DFT results

crystal & system & theory & remark & most-stable-site segregation energy, bulk NiSi same-site reference, negative when bound [eV] \\
\hline
Ag_Si substitutional defect at the (011) twin boundary of MnP-type NiSi & solute concentration per unit boundary area: 1.51 nm⁻² & RPBE & not checked against measurements; the solute's site lies off the boundary plane & 0.07 \\